- amorphous gallium-zinc oxide (1:2 Ga:Zn), O atom (bonded to 2 Ga and 2 Zn; 2.68 Å from the defect) at interstitial H (charge +1; as a hydroxyl; nearest metals Zn at 2.4 Å, Ga at 2.4 Å, Zn at 2.5 Å, Zn at 2.7 Å and Ga at 2.9 Å): r²SCAN (remark: not checked against measurements; a learned potential made the glass; without the cell's charged background, about 0.2 eV higher per unit of positive charge; with the core hole its sign may differ) O 1s binding energy shift in the initial-state approximation, relative to the O mean in the pristine film 0.17 eV, initial-state ΔBE(O 1s) vs. the same atom without the defect -0.05 eV
- non-crystalline In–Ga–Zn oxide with [In]:[Ga]:[Zn] = 1:4:1, O atom (bonded to 3 Ga; 3.09 Å from the defect) at an O vacancy (charge 0; the missing O was bonded to 1 In, 1 Ga and 1 Zn; nearest metals Ga at 1.5 Å, In at 1.6 Å, Zn at 2.2 Å, Ga at 3.3 Å and Ga at 3.6 Å): r²SCAN (remark: not checked against measurements; a learned potential made the glass; with the core hole its sign may differ) O 1s binding energy shift in the initial-state approximation, relative to the O mean in the pristine film 0.27 eV, initial-state ΔBE(O 1s) vs. the same atom without the defect -0.04 eV
- amorphous indium-zinc oxide (2:1 In:Zn), O atom (bonded to 3 In; 2.53 Å from the defect) at an O vacancy (charge 0; the missing O was bonded to 4 In; nearest metals In at 2.0 Å, In at 2.0 Å, In at 2.5 Å, In at 2.6 Å and In at 3.3 Å): r²SCAN (remark: not checked against measurements; a learned potential made the glass; it may ionize in a larger cell; includes a lasting rearrangement of the glass; with the core hole its sign may differ) O 1s binding energy shift in the initial-state approximation, relative to the O mean in the pristine film -0.07 eV, initial-state ΔBE(O 1s) vs. the same atom without the defect 0.55 eV
- non-crystalline In–Ga–Zn oxide with [In]:[Ga]:[Zn] = 3:1:2, O atom (bonded to 1 In, 1 Ga and 1 Zn; to 2 In, 1 Ga and 1 Zn without the defect; 3.01 Å from the defect) at an O vacancy (charge +2; the missing O was bonded to 3 In; nearest metals In at 2.5 Å, In at 2.6 Å, In at 3.0 Å, Zn at 3.2 Å and Zn at 3.4 Å): r²SCAN (remark: not checked against measurements; a learned potential made the glass; without the cell's charged background, about 0.2 eV higher per unit of positive charge; with the core hole its sign may differ) O 1s binding energy shift in the initial-state approximation, relative to the O mean in the pristine film -0.48 eV, initial-state ΔBE(O 1s) vs. the same atom without the defect -0.29 eV
- amorphous indium-zinc oxide (1:2 In:Zn), O atom (neighbours Zn at 1.98 Å (which has 4 O), Zn at 2.09 Å (4 O), In at 2.10 Å (4 O), Zn at 2.13 Å (3 O); 2.38 Å from the defect) at an O vacancy with one H 2.5 Å away (charge -1; as H on metal; the missing O was bonded to 1 In and 3 Zn; the metals nearest to the vacant site are In at 1.6 Å, Zn at 1.8 Å, Zn at 1.8 Å, Zn at 2.1 Å and In at 3.4 Å): r²SCAN (remark: not checked against measurements; a learned potential made the glass; it may ionize in a larger cell; metals trap two of the electrons, and in HSE06 such forms are almost never as stable as charge +1; without the cell's charged background, about 0.2 eV higher per unit of positive charge; with the core hole its sign may differ) O 1s binding energy shift in the initial-state approximation, relative to the O mean in the pristine film 0.28 eV, initial-state ΔBE(O 1s) vs. the same atom without the defect 0.31 eV
- amorphous In₂O₃ (a-In₂O₃), O atom (bonded to 4 In; to 3 In without the defect; 3.19 Å from the defect) at an O vacancy holding one H (charge +1; as H on metal; the missing O was bonded to 3 In; nearest metals In at 2.1 Å, In at 2.2 Å, In at 2.3 Å, In at 3.1 Å and In at 3.2 Å): r²SCAN (remark: not checked against measurements; a learned potential made the glass; without the cell's charged background, about 0.2 eV higher per unit of positive charge; with the core hole its sign may differ) O 1s binding energy shift in the initial-state approximation, relative to the O mean in the pristine film 0.07 eV, initial-state ΔBE(O 1s) vs. the same atom without the defect 0.04 eV
- amorphous gallium-zinc oxide (1:5 Ga:Zn), O atom (bonded to 4 Zn; 2.91 Å from the defect) at an O vacancy (charge 0; the missing O was bonded to 1 Ga and 3 Zn; nearest metals Zn at 1.4 Å, Zn at 1.8 Å, Zn at 1.9 Å, Ga at 3.0 Å and Zn at 3.4 Å): r²SCAN (remark: not checked against measurements; a learned potential made the glass; includes a lasting rearrangement of the glass; with the core hole its sign may differ) O 1s binding energy shift in the initial-state approximation, relative to the O mean in the pristine film -0.40 eV, initial-state ΔBE(O 1s) vs. the same atom without the defect 0.04 eV
- non-crystalline In–Ga–Zn oxide with [In]:[Ga]:[Zn] = 2:1:3, O atom (bonded to 2 In, 1 Ga and 1 Zn; 3.38 Å from the defect) at interstitial H (charge +1; as a hydroxyl; nearest metals Ga at 2.4 Å, Zn at 2.6 Å, Zn at 2.7 Å, In at 2.7 Å and Ga at 3.0 Å): r²SCAN (remark: not checked against measurements; a learned potential made the glass; without the cell's charged background, about 0.2 eV higher per unit of positive charge; with the core hole its sign may differ) O 1s binding energy shift in the initial-state approximation, relative to the O mean in the pristine film 0.09 eV, initial-state ΔBE(O 1s) vs. the same atom without the defect 0.13 eV
- non-crystalline In–Ga–Zn oxide with [In]:[Ga]:[Zn] = 1:3:6, O atom (bonded to 1 In, 1 Ga and 1 Zn; 3.81 Å from the defect) at an O vacancy (charge 0; the missing O was bonded to 3 In and 1 Zn; nearest metals In at 2.0 Å, Zn at 2.4 Å, In at 2.5 Å, In at 2.5 Å and In at 3.0 Å): r²SCAN (remark: not checked against measurements; a learned potential made the glass; it may ionize in a larger cell; with the core hole its sign may differ) O 1s binding energy shift in the initial-state approximation, relative to the O mean in the pristine film 0.10 eV, initial-state ΔBE(O 1s) vs. the same atom without the defect -0.15 eV
- amorphous gallium-zinc oxide (5:1 Ga:Zn), O atom (bonded to 2 Ga; to 3 Ga without the defect; 2.40 Å from the defect) at an O vacancy holding one H (charge -1; as H on metal; the missing O was bonded to 3 Ga; nearest metals Ga at 1.8 Å, Ga at 1.8 Å, Ga at 2.5 Å, Ga at 3.4 Å and Ga at 3.7 Å): r²SCAN (remark: not checked against measurements; a learned potential made the glass; metals trap two of the electrons; without the cell's charged background, about 0.2 eV higher per unit of positive charge; with the core hole its sign may differ) O 1s binding energy shift in the initial-state approximation, relative to the O mean in the pristine film -1.10 eV, initial-state ΔBE(O 1s) vs. the same atom without the defect -1.04 eV
- amorphous indium-gallium oxide (1:5 In:Ga), O atom (bonded to 3 Ga; 2.68 Å from the defect) at an O vacancy (charge +2; the missing O was bonded to 3 Ga; nearest metals Ga at 1.8 Å, Ga at 1.9 Å, Ga at 3.3 Å, Ga at 3.5 Å and Ga at 3.6 Å): r²SCAN (remark: not checked against measurements; a learned potential made the glass; includes a lasting rearrangement of the glass; without the cell's charged background, about 0.2 eV higher per unit of positive charge; with the core hole its sign may differ) O 1s binding energy shift in the initial-state approximation, relative to the O mean in the pristine film 0.48 eV, initial-state ΔBE(O 1s) vs. the same atom without the defect -0.03 eV
- non-crystalline In–Ga–Zn oxide with [In]:[Ga]:[Zn] = 1:2:1, O atom (of a hydroxyl; neighbours In at 2.26 Å (which has 6 O), Zn at 2.34 Å (5 O), Zn at 2.42 Å (5 O), In at 2.64 Å (6 O); H at 0.968 Å; 0.97 Å from the defect) at interstitial H (charge -1; as a hydroxyl; nearest metals In at 2.5 Å, Zn at 2.6 Å, In at 2.7 Å, In at 2.7 Å and Zn at 2.8 Å): r²SCAN (remark: not checked against measurements; a learned potential made the glass; it may ionize in a larger cell; metals trap two of the electrons, and in HSE06 such forms are almost never as stable as charge +1; includes a lasting rearrangement of the glass; without the cell's charged background, about 0.2 eV higher per unit of positive charge; with the core hole its sign may differ) O 1s binding energy shift in the initial-state approximation, relative to the O mean in the pristine film -0.01 eV, initial-state ΔBE(O 1s) vs. the same atom without the defect 0.58 eV